Simulation summary

crystal, space group, case, theory, remark, result, observed
tetragonal SrCu2O2, I41/amd, -, r²SCANh, -, net magnetization 0.00 μB per atom, -
orthorhombic NaScCl4, Pbcn, -, DFT-r2SCAN, -, highest principal lattice thermal conductivity (LTC) at room temperature from an r2SCAN phonon BTE calculation 1.11 W/(m K), -
monoclinic CoNi2Sn4, C2/m, -, DFT-PBEsol, -, calculated band gap 0.00 eV, -
hexagonal Sm3WO6Cl3, P63/m, -, r²SCAN+rVV10, -, ΔHf -3.22 eV atom⁻¹, -
orthorhombic SrLa3Te4, Cmmm, -, "r²SCAN+rVV10, for the best-conducting or the mean polarisation", above a zero of ε1 at 1.60 eV that is too damped to count, lowest plasmon energy for the most conductive or the average polarisation 10.29 eV, -
orthorhombic ZrTi2O, Cmmm, (021) surface, DFT-r2SCAN, -, E_vac − EF 3.71 eV, -
orthorhombic Y3GeSe2, Immm, (103) surface, DFT-r2SCAN, -, E_vac − EF 2.96 eV, -
cubic ScNi, Pm-3m, "(111) surface, spin polarization neglected", DFT-PBEsol, -, E_vac − EF 3.36 eV, -
KAlF4, P4/mbm, (001) surface, r²SCAN+rVV10, may be polar, γ_surf 2.61 J/m2, -
orthorhombic Li5AsS4Br2, Amm2, (010) surface, r²SCAN+rVV10, -, E_vac − E_VBM 6.86 eV, -
orthorhombic In2HfO5, Pnma, -, DFT-HSE06, -, calculated band gap 3.12 eV, -
cubic boron monoarsenide, -, temperature: 300, Boltzmann equation in the hybrid HSE06, -, "direction-averaged lattice thermal conductivity κ_lat at room temperature from the HSE06 phonon BTE 1572.22 W/(m K); lattice contribution to the thermal conductivity at room temperature, minimized over direction (Boltzmann equation, HSE06 hybrid functional) 1572.22 W/(m K); κL,max/κL,min at room temperature (HSE06, BTE) 1.00; avg. phonon linewidth/frequency (300 K, BTE, HSE06) 0.02 %; κC/(κP + κC) at room temperature (phonon BTE, HSE06) 0.04 %", thermal conductivity 1300 W/(m K) (cubic)